According to r²SCAN, Ba3Sr4Ca2 (C2/m) has a Ca–Ca nearest-neighbor distance of 3.93 Å, a Sr–Ca nearest-neighbor distance of 4.00 Å, a Sr–Sr nearest-neighbor distance of 4.10 Å and a Ba–Ca nearest-neighbor distance of 4.16 Å.